## gaseous AlF3(CO), name: carbonyltrifluoroaluminium
ωB97X-D3(BJ) results
r(Al-F) (center to ligand): 1.650 Å
R_Al–C: 2.213 Å
narrowest C–Al–F angle: 96 deg
largest carbon–aluminum–fluorine bond angle: 97 deg
F–Al–F angle: 119 deg

## MeNH2 adsorbed on Si(100)-(2×1), with one OH and one H on each dimer, and every OH on the same side of the row, coverage 0.85 × 10¹⁴ cm⁻², molecular state
r2SCAN+rVV10 results
remark: not checked against measurements
E$_{slab}$+ads − E$_{slab}$ − E$_{ads}$,free: -0.81 eV

## indium cluster (n = 2) on a bare monoclinic-phase HfO$_2$($\bar{1}$11) substrate, most stable structure located, not reacted with the substrate
r2SCAN+rVV10 results
remark: this method missed its lab check
E$_b$ = [n E$_{adatom}$/slab − E$_{cluster}$/slab − (n − 1) E$_{slab}$]/n: 0.22 eV
ΔE for detaching one adatom to infinite separation on the surface: 0.45 eV
per-atom atomisation energy of the adsorbed cluster into gas-phase atoms, leaving the clean slab: 1.76 eV

## ZrO2/SiO2 on Si(001), model's 2 O atoms bonded to two Si and one Zr in the amorphous SiO2 on the channel's lower face in a stack
PBEsol on HSE06 geometries results
remark: atoms' shifts narrowly missed their lab check; one small model of the interface; includes this model's interface dipole
mean ΔE$_B$(O 1s) (initial state, relative to mean E$_B$ inside amorphous SiO$_2$ on the channel top surface): 0.75 eV
lowest O 1s binding energy shift in the initial-state approximation with respect to the average line position within the amorphous SiO$_2$ on top of the channel: 0.70 eV
highest initial-state ΔE$_B$(O 1s) relative to the mean E$_B$ inside the amorphous SiO$_2$ layer on the upper side of the channel: 0.81 eV